First-principles data

O vacancy with added 2 Cl near the interface of SiO2 on Si(001) (model 2), 0.8 Å into the Si from interface 1
functional: HISS
remark: one site in one model; one charge is only metastable; the passivant doesn't stay bonded at the defect; includes a wider rearrangement of the stack; the same calculation in HSE06 missed its lab check
(0/-2) charge transition level above the Si VBM: 2.15 eV

monoclinic HfO2 (-111) slab, initially bare and then modified by exchanging O for 2 Cl (0.8 per nm²), recoil ejection of HfCl from the surface, kick along the outward normal to the group HfCl as a whole with ligands that it shared with its neighbours, which has 5 Hf-O, 1 Hf-Cl and 1 Cl-Hf bonds to the surface and whose Hf lies 1.77 Å below the highest atom, 1.31 nm² cell at 0 K, one trajectory after a recoil of 19.6 eV, the departing fragment being the kicked atoms with any ligands that hung on them, less any that have broken away
functional: r²SCAN molecular dynamics
remark: may be off, as the trajectory didn't conserve energy well
Δz_frag at t = 13.9 fs: 0.57 Å
Δz_frag at t = 25.55 fs: 1.02 Å
Δz_frag at t = 41.04 fs: 1.54 Å
Δz_frag at t = 57.25 fs: 2.02 Å
Δz_frag at t = 77.99 fs: 2.51 Å
Δz_frag at t = 108.08 fs: 3.00 Å

AlN(10-10), with one NH2 on each top Al and one H on each top N, B atom (bonded to 3 Cl, and to N of the surface) of intact adsorbed BCl3, coverage 1.08 per nm²
functional: PBEsol ΔSCF on r²SCAN+rVV10 geometries
remark: its lab check passed, but had no case like this
BE(B 1s) relative to E_vac of the surface prior to adsorption (single-line experimental calibration): 196.73 eV

alpha-Al2O3 [R-3c], Ge on Al's site next to Zr on Al's site, charge -1, spin 1/2, about C3 symmetry, nucleus: Al with 6 O at 1.85 to 1.98 Å, 4.75 Å from the atom with the most spin, mean of 3 alike
functional: HSE06
remark: the isotropic part lacks core polarization
²⁷Al isotropic hyperfine coupling constant: 4.72 MHz
²⁷Al anisotropic hyperfine constant b (A∥ = a + 2b): 0.33 MHz

a single Cl adatom on monolayer 1T-SnS2
functional: r²SCAN+rVV10
remark: this method missed its lab check on barriers
lowest-barrier direction's hop activation energy: 0.392 eV

Al(EtCp)Cl2 adsorbed on Al/Ru-terminated RuAl(110)
functional: r²SCAN+rVV10//rev-vdW-DF2
remark: the same calculation in rev-vdW-DF2 missed its lab check; an adsorbate's ring lies on the surface, and has nearly left its metal; the slab's lower magnetic state isn't used
adsorbate binding energy (negative = attractive): -3.70 eV
formation energy w.r.t. Al(s) + CH4(g) + HCl(g) + H2(g): 1.75 eV

clean silver (111) surface, ordered monolayer of the carboxylic acid C13H23F3O2 (R-COOH → RCOO* + ½ H2, R = 12,12,12-trifluorododecyl), 3.97 molecules per nm², 2 per cell
functional: rev-vdW-DF2
remark: this kind of calculation missed its lab check; such tilts were far too large
average inclination of the tails to the substrate normal: 44 degrees

amorphous indium gallium zinc oxide (In:Ga:Zn = 3:1:1 in atomic ratio) with interstitial oxygen, at a site where it rests at charge 0 as a peroxide ion, with O bonded to Zn at 1.97 Å, Ga at 2.04 Å, and O bonded to In at 2.09 Å, In at 2.19 Å, Fermi level at the conduction band minimum, against ½O2
functional: r²SCAN
remark: a learned potential made the glass; not checked against measurements, and a related check on crystals missed; one site in one model; includes a lasting rearrangement of the glass
energy of formation for charge state -2: -0.24 eV

4H-SiC, magnesium–magnesium defect pair (Mg_Si–Mg_Si), 4H polytype, charge 0, spin 2, on the hexagonal site of Si and the quasi-cubic site of Si, about C1 symmetry, nucleus: Si with 4 C at 1.84 to 1.88 Å, 3.89 Å from the atom with the most spin
functional: PBEsol on HSE06 geometries
remark: a state with opposed spins is lower; the ground state is unsure; the isotropic part lacks core polarization
isotropic hyperfine constant a(²⁹Si): 8.04 MHz
²⁹Si anisotropic hyperfine parameter b (with A∥ = a + 2b): 0.18 MHz

amorphous phase of La2Si2O7, one N2 molecule, at one cell's lowest site, centred 2.74 Å from the nearest atom of the undisturbed glass, closest contact N to O 2.70 Å, at rest
functional: r²SCAN+rVV10
remark: a learned potential made the glass
harmonic vibrational frequency of the guest's highest mode with the glass atoms frozen: 2460 cm^-1
ω_harm of the guest (2nd highest mode, fixed host): 220 cm^-1
3rd largest harmonic wavenumber of the guest species with the host immobilized: 180 cm^-1
guest harm. vib. freq. (4th highest, glass fixed): 160 cm^-1
guest harm. vib. freq. (5th highest, glass fixed): 150 cm^-1
guest harm. vib. freq. (6th highest, glass fixed): 110 cm^-1

gas-phase ligand-exchange reaction HfH2(CH3O)2 + SiH4 → HfH3(CH3O) + SiH3OCH3
functional: transition-state theory with Eckart tunneling on PW6B95-D3(BJ)//ωB97X-D3(BJ)
remark: not checked against measurements
base-10 logarithm of the limiting high-pressure rate constant k∞ in cm³ molecule⁻¹ s⁻¹ at 100 °C: -26.6
base-10 logarithm of the limiting high-pressure rate constant k∞ in cm³ molecule⁻¹ s⁻¹ at 200 °C: -22.8
base-10 logarithm of the limiting high-pressure rate constant k∞ in cm³ molecule⁻¹ s⁻¹ at 300 °C: -20.4
base-10 logarithm of the limiting high-pressure rate constant k∞ in cm³ molecule⁻¹ s⁻¹ at 400 °C: -19.0

tetragonal rutile SnO2, nickel-for-tin substitution (Ni_Sn), net spin 1 μB at charge +1 and 0 μB at charge 0
functional: DD-r²SCAN
remark: a lower electronic state was found; such values missed their lab check
FWHM at 0 K of the luminescence from electron capture by a centre of charge +1: 0.50 eV

tungsten (110) surface, bare before adsorption, with 10.6 × 10¹⁴ N atoms/cm² adsorbed, 0.85 nm² cell
functional: r²SCAN+rVV10
remark: a rebuilt layer, which a real surface needn't reach; from a provisional projection
ICOHP prior to modification, averaged over the intact W–W back bonds of a lifted surface W that ends up bound to 3 added N: -2.57 eV
average ICOHP of the intact back bonds to W after modification, for a lifted surface W atom bonded to 3 added N: -2.57 eV

gas-phase abstraction SiH(N(CH3)2)3 + NH2 → SiH(N(CH2)(CH3))(N(CH3)2)2 + NH3
functional: PBE0-D3(BJ)//ωB97X-D3(BJ)
ΔH_rxn at 298 K: -68.7 kJ/mol

sinoite (Si2N2O), nitrogen–nitrogen defect pair (N_O–N_O), in its lowest form at each charge
functional: HSE06
remark: the supercell may bias an open shell's anisotropy; not checked against measurements
change in charged-state formation energy at EF = VBM, q = +1, hydrostatic ΔV/V = -1.5%: 108 meV
change in charged-state formation energy at EF = VBM, q = +1, hydrostatic ΔV/V = +1.5%: -96 meV
ΔE_form (-2% biaxial strain, (001) plane, q = +1, EF at VBM): 276 meV
ΔE_form (+2% biaxial strain, (001) plane, q = +1, EF at VBM): -249 meV
change in defect formation energy at -1% strain under uniaxial stress along [100], charge state +1, Fermi level at the VBM: -28 meV
change in defect formation energy at +1% strain under uniaxial stress along [100], charge state +1, Fermi level at the VBM: 19 meV

amorphous In-Zn oxide (In:Zn = 1:3), O atom (bonded to 4 Zn; 3.81 Å from the defect) at two interstitial H from a split H2 (charge 0; as one H on metal and a hydroxyl; the metals nearest to either H are Zn at 1.6 Å, Zn at 2.3 Å, Zn at 2.4 Å, Zn at 2.4 Å and Zn at 2.6 Å)
functional: r²SCAN
remark: not checked against measurements; a learned potential made the glass; with the core hole its sign may differ
initial-state oxygen 1s core-electron binding energy minus its mean value in the film without defects: -0.25 eV
defect-induced initial-state shift in the O 1s binding energy of the same atom: 0.11 eV

gas-phase reaction IrCl3 → IrCl2 + Cl
functional: a collision-limit estimate on CCSD(T)//PBE0-D3(BJ)
remark: not checked against measurements; spin-orbit coupling is treated only roughly; the program warned about an electronic state
upper-bound log10 k(p→∞) at 200 °C, with k in s⁻¹: -10.2
upper-bound log10 k(p→∞) at 300 °C, with k in s⁻¹: -5.8
upper-bound log10 k(p→∞) at 400 °C, with k in s⁻¹: -2.7

hydrogenated amorphous silicon carbide (SiC:H) with 42% H (modelled as Si40C44H60), reaction Si-C + H2S → Si-SH + H-C of one molecule with one Si-C bond, at one 1.9 Å bond picked as typical, with the attacked Si bonded to 4 C, and the leaving C to 2 H and 2 Si at angles of 106°, 108° and 109° to the bond
functional: PBE0-D3(BJ) on r²SCAN+rVV10 geometries
remark: the glass is a bond-switching model; the highest of 2 saddles
theoretical Γ-point band gap of the cell at the transition state: 3.12 eV

substitutional chlorine impurity (Cl_O) in amorphous InGaZnO4 prepared by melt quenching at 3 K/ps, at an O site originally bonded to Ga at 1.89 Å, Ga at 1.89 Å, Ga at 1.92 Å
functional: HISS
remark: a learned potential made the glass; not checked against measurements; one site in one model; includes a lasting rearrangement of the glass
Fermi level, counted upwards from the conduction band minimum, at which the ion takes two electrons and parts into a neutral O vacancy and a distant ion (charge +1): 0.49 eV

bilayer of HfSSe (S-Hf-Se from the bottom) with its upper layer shifted 7/12 of the cell's long diagonal from AbC CbA stacking, sites lettered from the bottom, anions in capitals, AbC AcB is at 1/3
functional: r²SCAN+rVV10
remark: not checked against measurements
ΔE vs. AbC AcB stacking: 4.54 meV per unit cell
interlayer separation measured between the facing planes of atoms: 3.193 Å
potential step (top vacuum minus bottom vacuum): -122.2 mV

HfO2/SiO2/(001) Si heterostructure, Si atom (bonded to 4 Si at 2.34 to 2.38 Å; 2.7 Å from the defect's centre; 1.8 Å into the Si from the Si/SiO2 interface at the channel's upper face) at interstitial H (charge -1; 0.9 Å into the Si from the Si/SiO2 interface at the channel's upper face) in a stack
functional: PBEsol ΔSCF on HSE06 geometries
remark: atoms' shifts narrowly missed their lab check; one small model of the interface; the frozen core made Si's shifts 12% too large in test molecules
Si 2p binding energy shift with respect to the average in the interior of defect-free silicon: -0.75 eV
initial-state term of the Si 2p XPS chemical shift, measured from the mean peak position within the Si layer of the defect-free model: -0.85 eV
final-state shift ΔEFS(Si 2p) from the mean line inside defect-free Si: 0.10 eV

amorphous In-Ga-Zn oxide (In:Ga:Zn = 2:3:1), In atom (bonded to 6 O at 2.12 to 2.31 Å), defect-free, quenched sample 4
functional: LAK on r²SCAN geometries
remark: such values missed their lab check, which had only other elements; a learned potential made the glass; the sign means little, as η is near 1
¹¹⁵In quadrupolar coupling constant C_Q: -132 MHz

bond scission in SiCl3F* yielding SiCl3* + F* on Si-terminated HfSi(210) (axes chosen so that b < c < a)
functional: harmonic transition-state theory on RPBE//rev-vdW-DF2
remark: the path may rise further; only an estimate, as no saddle converged; further bonds break past the saddle
log10 of the reverse reaction rate per site in s⁻¹ at unit coverages and 300 °C: -1.8
log10 of the reaction probability per incident gas molecule at 300 °C: -6.7

α-cristobalite SiO2(101) with a single-silanol density of 4.9 nm⁻², reaction O-GaEt(OH)* + H2O → O-Ga(OH)2* + C2H6 (co-reactant's ligand exchange; following O-H* + GaEt3 → O-GaEt2* + C2H6 and then O-GaEt2* + H2O → O-GaEt(OH)* + C2H6; the grafted Ga is bonded to one O and one OH of the surface), 1.63 nm² cell
functional: transition-state theory on RPBE//r²SCAN+rVV10
remark: r2SCAN+rVV10 missed its lab check on barriers; a higher saddle may lie on the way
log10(r/s⁻¹) per free site from the gas at 1 Torr and 200 °C: -11.7
log10(r/s⁻¹) per free site from the gas at 1 Torr and 300 °C: -9.2
log10(r/s⁻¹) per free site from the gas at 1 Torr and 400 °C: -7.5
base-10 logarithm of the forward reaction rate constant (s⁻¹) from the adsorbed complex at 100 °C: -12.2
base-10 logarithm of the forward reaction rate constant (s⁻¹) from the adsorbed complex at 200 °C: -6.7
base-10 logarithm of the forward reaction rate constant (s⁻¹) from the adsorbed complex at 300 °C: -3.1

the aqueous cleavage of the Si-H bond of Si(SiH3)3-H (a cluster model of silicon) by HF2⁻, 1 further explicit water, etchant at 1 mol/L, associative path
functional: PBE0-D3(BJ)/SMD//B3LYP-D4
remark: this method missed its lab check; with so few waters the separated reactants lie too high, so the etchant seems too reactive
complexation free energy at 25 °C (reactant complex minus separated reactants): 36.3 kJ/mol
Gibbs energy of activation Δ‡G for TS1 measured from the isolated reactants (formation of the Si-F bond, 25 °C): 73.8 kJ/mol
ΔGIM relative to the sum of the isolated reactants (adduct intermediate, T = 25 °C): 68.2 kJ/mol
ΔG of the product complex vs. separated reactants (25 °C): -11.9 kJ/mol

the gas-phase dissociative ionization e⁻ + HfCp(NMe2)2 → HfCp(NMe2) + NMe2⁺ (rearranged) + 2 e⁻
functional: B2GP-PLYP-D3(BJ)//ωB97X-D3(BJ)
remark: not checked against measurements
reaction threshold energy from thermochemistry at 0 K: 9.81 eV

a-HfO2/a-Al2O3 stack, Hf atom (bonded to 8 O at 2.06 to 2.54 Å; 2.7 Å from the defect's centre; 3.0 Å into the amorphous HfO2 from the interface) at interstitial H (charge +1; 1.9 Å into the amorphous HfO2 from the interface) in a stack
functional: HSE06 ΔSCF
remark: atoms' shifts narrowly missed their lab check; one small model of the interface; includes a wider rearrangement of the stack; the frozen core made Hf's shifts 21% too large in test molecules
Hf 4f binding energy shift with respect to the same atom without the defect: 0.46 eV

zinc-blende GaAs [F-43m], interstitial W, charge +1, spin 1/2, about C3v symmetry, nucleus: As with 4 Ga at 2.48 to 2.59 Å and 1 W at 2.78 Å, 2.78 Å from the atom with the most spin, mean of 3 alike
functional: r²SCAN on HSE06 geometries
remark: the isotropic part lacks core polarization; in a test radical the isotropic part was over 25% off the all-electron value
isotropic part of the ⁷⁵As hyperfine interaction: 19.0 MHz
b(⁷⁵As) (anisotropic hf term, A∥ = a + 2b): 21.1 MHz

F adatom on the Al-terminated NiAl(100) surface, 1.5 F atoms/nm², most stable site
functional: rev-vdW-DF2
maximum relaxation distance of any host atom: 0.18 Å
elastic strain energy stored in the host lattice: 0.10 eV

the reaction CH3OH* → CH3O* + H* on Mo(110) precovered with 2.3 (EtCp) per nm², 1.75 nm² cell
functional: harmonic transition-state theory on rev-vdW-DF2
remark: this method missed its lab check on clean surfaces' barriers
log10 of the forward rate constant in s⁻¹ at 200 °C: 9.7
log10 of the forward rate constant in s⁻¹ at 300 °C: 10.2
log10 of the forward rate constant in s⁻¹ at 400 °C: 10.4
log10 of the reverse reaction rate per site in s⁻¹ at unit coverages and 300 °C: -1.9
log10 of the unblocked reaction probability per gas-surface encounter at 300 °C (no blocking by the layer): -1.8

bare Rh(111) surface, C atom (in CH2; bonded to 2 H, and to 3 Rh of the surface) of the adsorbed product of the step Me* → CH2* + H* (earlier: Me is adsorbed alone), coverage 1.01 per nm²
functional: r²SCAN ΔSCF on r²SCAN+rVV10 geometries
remark: not checked against measurements; the product may have lower forms
EB(C 1s) + Φ(adsorbate-free surface) − EB(C 1s of C bonded to 4 H in gas-phase CH4): -2.08 eV
carbon 1s chemical shift (initial-state part, relative to carbon bonded to 4 H in CH4 vapour, after adding the work function of the surface without adsorbates): 2.80 eV
final-state (FS) term of the C 1s CLS (ref. C bound to 4 H in CH4 gas, adsorbate-free surface WF added): -4.88 eV

Br in place of one Ni atom 5.2 Å below the ferromagnetic Ni(100) surface
functional: r²SCAN+rVV10 on rescaled rev-vdW-DF2 geometries
remark: the same calculation in rev-vdW-DF2 missed its lab check on pure metals
E_sub (Br from HBr(g) − ½ H2(g), Ni to FM bulk Ni): 3.12 eV